Y2BiO2 (001)/Cu (100) interface, fit 2 by r2SCAN+rVV10 => work of separation (WoS) 2.71 J m⁻², closest atomic contact across the interface 2.72 angstrom, contact potential difference Φ(Y2BiO2) − Φ(Cu) -0.417 eV
NiTi/a-HfSiO4 interface by DFT-r2SCAN (remark: a learned potential made the glass; this method failed a lab check: effective work function on HfO₂) => gate electrode EWF 3.96 eV
single-layer MoTe2 supported on TiC (100) by r2SCAN+rVV10 => unrelaxed separation energy per unit area 0.595 J m⁻², interlayer distance 3.05 angstrom, contact work function 4.64 eV, change in vacuum level upon adsorption of the 2D material -0.369 eV
Nb2B3 (010)/Cu (111) interface, fit 3 by r2SCAN+rVV10 => work of separation (WoS) 3.65 J m⁻², closest atomic contact across the interface 2.49 angstrom, contact potential difference Φ(Nb2B3) − Φ(Cu) -0.676 eV
TaN/InAs (110) interface by r2SCAN with HSE06 band edges (remark: this method failed a lab check: a barrier's change between two contacts on one III–V crystal; this method failed a lab check: a barrier's change between two nitrides or other such compounds on Si or Ge) => n-type barrier height -0.382 eV, p-type barrier height 0.631 eV
AlSb (110)/PbTi3O7 (100) heterojunction by r2SCAN+rVV10 with HSE06 band edges => VBO (AlSb relative to PbTi3O7) 1.69 eV, CBO (AlSb relative to PbTi3O7) -0.0430 eV
Al0.6875In0.3125Sb/InSb0.8125P0.1875 heterojunction (substrate: InSb0.8125P0.1875(001)) by HSE06 + SOC => CBO (InSb0.8125P0.1875 relative to Al0.6875In0.3125Sb) -0.870 eV, VBO (Al0.6875In0.3125Sb relative to InSb0.8125P0.1875) -0.106 eV, calculated band gap of Al0.6875In0.3125Sb 1.10 eV, calculated band gap of InSb0.8125P0.1875 0.124 eV
Au (100) on top of KF (100) by r2SCAN+rVV10 with HSE06 band edges (remark: this method failed a lab check: a barrier's change between two metals on one substrate) => n-type barrier height 4.73 eV, p-type barrier height 3.67 eV
MgMn2O4 (I41/amd, #141) by r2SCAN+rVV10 => modulus of rigidity 58 GPa, E 155 GPa
ordered TiGe0.25Si1.75 (I212121, #24) by DFT-r2SCAN => modulus of rigidity 119 GPa, E 281 GPa
P-62m CaAgAs(10-10) on P-421m BaS3(100) by r2SCAN+rVV10 => work of separation (WoS) 1.66 J m⁻², closest atomic contact across the interface 2.33 angstrom, interface dipole potential -0.449 eV
bilayer with W0.25Mo0.75S2 on top of PtSeS by r2SCAN+rVV10 => interlayer binding energy per unit area 16.0 meV/Å², interlayer distance 3.36 angstrom, interface dipole energy -0.0263 eV
fcc Co (100)/AlN (10-10) interface by r2SCAN+rVV10 (remark: this method failed a lab check: work of separation) => work of separation (WoS) 2.39 J m⁻²
Y2BiO2 (001)/SrRuO3 (010) interface by r2SCAN+rVV10 => work of separation (WoS) 4.27 J m⁻², closest atomic contact across the interface 2.36 angstrom, contact potential difference Φ(Y2BiO2) − Φ(SrRuO3) -0.843 eV
SrAgP (10-12)/tetragonal GeO2 (100) heterojunction by r2SCAN+rVV10 with HSE06 band edges => VBO (SrAgP relative to GeO2) 3.96 eV, CBO (SrAgP relative to GeO2) 1.15 eV
Fe5Co3 (Im-3m, #229) by DFT-r2SCAN => site magnetic moment (max.) 2.96 Bohr magnetons, magnetisation μ_0M 2.43 T, Fermi-level spin polarization magnitude 9 %, energy advantage of parallel spin alignment over the best alternative arrangement 219 meV per magnetic atom
V2GaC (0001) on top of Ge (111) by r2SCAN+rVV10 with HSE06 band edges (remark: this method failed a lab check: a barrier's change between two metals on one substrate) => n-type barrier height 0.648 eV, p-type barrier height 0.0227 eV
Ta3N5 (110)/WO3 (001) interface by r2SCAN+rVV10 => work of separation (WoS) 0.694 J m⁻², closest atomic contact across the interface 2.12 angstrom, interface dipole potential -0.593 eV
LaGa0.75Sc0.25O3/K0.5Ag0.5Nb0.75Sb0.25O3 on KTaO3(001) by a dielectric-dependent hybrid + SOC => VBO (LaGa0.75Sc0.25O3 relative to K0.5Ag0.5Nb0.75Sb0.25O3) -0.129 eV, calculated band gap of LaGa0.75Sc0.25O3 6.32 eV, calculated band gap of K0.5Ag0.5Nb0.75Sb0.25O3 2.96 eV
Cmcm ZrSi2(010) on Fm-3m Rb2PbCl6(100) by r2SCAN+rVV10 with HSE06 band edges (remark: this method failed a lab check: a barrier's change between two metals on one substrate) => n-type barrier height 0.384 eV, p-type barrier height 1.89 eV
RbO (001)/CuInS2 (101) interface by r2SCAN+rVV10 => work of separation (WoS) 0.476 J m⁻², closest atomic contact across the interface 3.23 angstrom, interface dipole potential -3.88 eV
Al/InGaP2 (110) interface by DFT-r2SCAN => γ_int 0.241 J m⁻²
R3m InSe(0001) on Pmc21 AlInN2(110) [wurtzite (10-10)] by r2SCAN+rVV10 with HSE06 band edges => VBO (InSe relative to AlInN2) 0.161 eV, CBO (InSe relative to AlInN2) -1.23 eV
LiTa3O8 (C2/c) by evGW0 from r2SCAN => minimum direct band gap (evGW0) 5.68 eV
YCu5 (10-10)/Ir (100) interface by r2SCAN+rVV10 => work of separation (WoS) 4.88 J m⁻², closest atomic contact across the interface 2.43 angstrom, contact potential difference Φ(YCu5) − Φ(Ir) -2.26 eV
I222 Ag2BaSnSe4(010) on F-43m InP(111)A, fit 2 by r2SCAN+rVV10 with HSE06 band edges => VBO (Ag2BaSnSe4 relative to InP) 1.07 eV, CBO (Ag2BaSnSe4 relative to InP) 0.556 eV
LuNiSb (110)/KPrS2 (10-14) heterojunction by r2SCAN+rVV10 with HSE06 band edges (remark: 4f levels left out) => VBO (LuNiSb relative to KPrS2) 2.33 eV, CBO (LuNiSb relative to KPrS2) -0.405 eV
Cr (110) bonded to SrHfO3 (001) (orthorhombic perovskite structure) by r2SCAN+rVV10 (remark: this method failed a lab check: a work of adhesion's change between two substrates) => interfacial cleavage energy 2.01 J m⁻², adhesion work (no more than twice the surface energy of the metal) 2.01 J m⁻², equilibrium contact angle 111 deg
Cu3Sn (001)/GaAs (100) interface by r2SCAN+rVV10 => closest atomic contact across the interface 2.35 angstrom
Fm-3m Al(111) on R-3m RbDyS2(10-14) by r2SCAN+rVV10 with HSE06 band edges (remark: this method failed a lab check: a barrier's change between two metals on one substrate; 4f levels left out) => n-type barrier height 0.815 eV, p-type barrier height 2.33 eV
Ho/CdTe (110) interface by DFT-r2SCAN => γ_int -2.01 J m⁻²
CuAu3 (110) on top of CaMg2N2 (10-11), fit 2 by r2SCAN+rVV10 with HSE06 band edges (remark: this method failed a lab check: a barrier's change between two metals on one substrate) => n-type barrier height 2.09 eV, p-type barrier height 1.22 eV